We ran r2SCAN meta-GGA on NiSbAs (Pmn21) and found that its 4s-projected electron count per As site in the occupied bands is 1.8, its centroid of the occupied As 4s PDOS (E_F = 0) is -11.17 eV, its 4p-projected electron count per As site in the occupied bands is 3.6 and its centroid of the occupied As 4p PDOS (E_F = 0) is -3.56 eV.
We ran r2SCAN meta-GGA on URu2Zn20 (Fd-3m) and found that its volume magnetization μ_0M is 0.075 T and its Fermi-level spin polarization is 24 %.
We ran r2SCAN meta-GGA on Al4GaTi (No. 36) and found that its mean Bader basin volume V_Bader of Ti is 12.0 Å3, its mean Bader basin volume V_Bader of Ga is 20.4 Å3 and its mean Bader basin volume V_Bader of Al is 15.6 Å3.
When Pd9NbMg2 (No. 123) is calculated with r2SCAN meta-GGA, the reflectance dip wavelength is 460 nm and the minimum reflectance of the dip is 55 %.
When Zn3MgBa3 (No. 63) is calculated with r2SCAN meta-GGA, the Ba 5d partial density of states at the Fermi level per eV per Ba atom is 1.00 and the Zn 3d partial density of states at the Fermi level per eV per Zn atom is 0.005.
When Dy2Ni12P7 (P-6) is calculated with r2SCAN meta-GGA, the Drude plasma energy ħΩ_p is 1.89 eV, the RMS Fermi velocity is 1.86 ×10⁵ m/s, the ρ_0 × λ is 28.8 ×10⁻¹⁶ Ω m², the minimum plasma frequency is 1.19 eV, the largest principal value of ω_p is 2.82 eV and the best-axis ρλ is 14.2 ×10⁻¹⁶ Ω m².
We ran r2SCAN meta-GGA on Pd4AuTe (Cmmm) and found that its stiffness coefficient c44 is 23.9 GPa, its stiffness coefficient c55 is 1.8 GPa and its stiffness coefficient c66 is 33.5 GPa.
We ran r2SCAN meta-GGA on Pd5RhSc2 (No. 55) and found that its unscreened Drude plasma frequency ħω_p is 4.02 eV, its minimum unscreened ħω_p over polarizations is 3.71 eV, its first (lowest) plasmon energy is 9.09 eV, its solar absorptivity of the opaque material is 43 %, its visible light transmittance of a 10 nm film is 14 % and its width of the hyperbolic frequency range is 0.00 eV.
When ZrNiPdZn (F-43m) is calculated with r2SCAN meta-GGA, the Zr 4d partial density of states at the Fermi level per eV per Zr atom is 0.87, the Ni 3d partial density of states at the Fermi level per eV per Ni atom is 0.65, the Pd 4d partial density of states at the Fermi level per eV per Pd atom is 0.24 and the Zn 3d partial density of states at the Fermi level per eV per Zn atom is 0.008.
We ran r2SCAN meta-GGA on NiNb6C4 (No. 63) and found that its absorptive part ε_2 of the interband dielectric function averaged from 800 to 2500 nm is 46.
When SnIn2Pt9 (No. 123) is calculated with r2SCAN meta-GGA, the NN Pt–In separation is 2.83 angstrom, the minimum Pt–Pt interatomic distance is 2.84 angstrom and the NN Pt–Sn separation is 2.84 angstrom.
When Cr2Tl3LiCl9 (No. 164) is calculated with r2SCAN+U, the 6s-projected electron count per Tl site in the occupied bands is 2.0, the occupied Tl 6s band centre relative to the VBM is -4.32 eV, the 6p-projected electron count per Tl site in the occupied bands is 0.7, the 3d-projected electron count per Cr site in the occupied bands is 4.5, the occupied Cr 3d band centre relative to the VBM is -3.06 eV and the 3p-projected electron count per Cl site in the occupied bands is 5.5.
We ran HSE06 hybrid DFT on CuB4O7 (Cmcm) and found that its magnitude of the largest Cu magnetic moment within atomic spheres is 0.79 μB.
When K2NiF4-type Rb2MgF4 (I4/mmm) is calculated with r2SCAN meta-GGA, the mean Bader basin volume V_Bader of Rb is 24.2 Å3, the mean Bader basin volume V_Bader of Mg is 4.5 Å3 and the mean Bader basin volume V_Bader of F is 15.0 Å3.
We ran r2SCAN+U+rVV10 on Rb4FeTeCl12 (P4/mmm) and found that its NN Fe–Cl separation is 2.38 angstrom, its NN Te–Cl separation is 2.47 angstrom and its NN Rb–Cl separation is 3.38 angstrom.
We ran r2SCAN+rVV10 on Y2DyK3Se6 (No. 12) (remark: 4f levels left out) and found that its distance to the convex hull is 0.0 meV/atom and its density is 4.52 g/cm^3.